{"compound": "NiFe", "space_group": "Fmmm", "method": "PBE", "remark": "doubtful: it includes the strain energy of another functional's geometry", "energy relative to the Pmmn order [meV/atom]": -13.61}
{"compound": "Nb3CN2", "space_group": "Immm", "method": "r²SCAN", "remark": "doubtful: it includes the strain energy of another functional's geometry", "energy relative to the Pmmn order [meV/atom]": -19.59}
{"compound": "Zr2CN", "space_group": "Fmmm", "method": "PBE", "remark": "doubtful: it includes the strain energy of another functional's geometry", "energy relative to the Pmmn order [meV/atom]": -0.508}
{"compound": "HfNbC2", "space_group": "Fmmm", "method": "r²SCAN", "remark": "doubtful: it includes the strain energy of another functional's geometry", "energy relative to the Pmmn order [meV/atom]": -2.694}